Simulation summary

compound	symmetry	system	functional	remark	²⁷Al C_Q [MHz]	nuclear quadrupole coupling asymmetry η
wurtzite AlN	P63mc	Sc on Al's site next to Ti on Al's site, charge 0, spin 1/2, about Cs symmetry, nucleus: Al with 4 N at 1.88 to 1.91 Å, 3.02 Å from the atom with the most spin	HSE06	the sign means little, as η is near 1	-2.15	0.93
alpha-aluminum(III) oxide	R3̄c	complex formed by a N-on-O substitution and an Y-on-Al substitution, charge 0, spin 1/2, about C1 symmetry, nucleus: Al with 5 O at 1.83 to 1.99 Å and 1 N at 1.92 Å, 1.92 Å from the atom with the most spin	HSE06	the sign means little, as η is near 1	4.29	0.97